DFT results

Bi2O2Se (I4/mmm), cleavage on the (001) plane, anti-ThCr2Si2-type structure, cut between atomic planes 1.81 Å apart, with Se outermost on one side and Bi on the other / r²SCAN / rigid-body separation energy E_sep at a crack opening of 0.15 Å 0.037 J/m² / rigid-body separation energy E_sep at a crack opening of 0.3 Å 0.141 J/m² / rigid-body separation energy E_sep at a crack opening of 0.45 Å 0.298 J/m² / rigid-body separation energy E_sep at a crack opening of 0.6 Å 0.492 J/m² / rigid-body separation energy E_sep at a crack opening of 0.8 Å 0.780 J/m² / rigid-body separation energy E_sep at a crack opening of 0.91 Å 0.944 J/m²
MoSi2 (I4/mmm), brittle cleavage along a (001) sheet of Se solutes occupying Si lattice sites, C11b structure with 2.44 Se atoms per nm² (equivalently 1 per 4 2D primitive cells), neutral cell, separation between planes 1.33 Å apart, both cleavage faces terminated by Si / r²SCAN / rigid-body separation energy E_sep at a crack opening of 0.25 Å 0.345 J/m² / rigid-body separation energy E_sep at a crack opening of 0.45 Å 0.884 J/m² / rigid-body separation energy E_sep at a crack opening of 0.54 Å 1.150 J/m² / rigid-body separation energy E_sep at a crack opening of 0.65 Å 1.474 J/m² / rigid-body separation energy E_sep at a crack opening of 0.9 Å 2.140 J/m² / rigid-body separation energy E_sep at a crack opening of 1.4 Å 3.066 J/m²
Al (Fm-3m), cleavage through a sheet of interstitial B in the (111) plane, 3.63 B per nm² or 1 per 4 primitive cells of the plane, neutral cell, cut between atomic planes 2.30 Å apart / r²SCAN / rigid-body separation energy E_sep at a crack opening of 0.25 Å 0.137 J/m² / rigid-body separation energy E_sep at a crack opening of 0.45 Å 0.394 J/m² / rigid-body separation energy E_sep at a crack opening of 0.61 Å 0.632 J/m² / rigid-body separation energy E_sep at a crack opening of 0.65 Å 0.692 J/m² / rigid-body separation energy E_sep at a crack opening of 0.9 Å 1.057 J/m² / rigid-body separation energy E_sep at a crack opening of 1.4 Å 1.628 J/m²
Ir (Fm-3m), cleavage through a sheet of Ga on Ir sites in the (111) plane, 3.91 Ga per nm² or 1 per 4 primitive cells of the plane, neutral cell, cut between atomic planes 2.22 Å apart / r²SCAN / rigid-body separation energy E_sep at a crack opening of 0.25 Å 0.516 J/m² / rigid-body separation energy E_sep at a crack opening of 0.45 Å 1.272 J/m² / rigid-body separation energy E_sep at a crack opening of 0.65 Å 2.034 J/m² / rigid-body separation energy E_sep at a crack opening of 0.9 Å 2.843 J/m² / rigid-body separation energy E_sep at a crack opening of 1.4 Å 3.893 J/m² / rigid-body separation energy E_sep at a crack opening of 2.2 Å 4.566 J/m²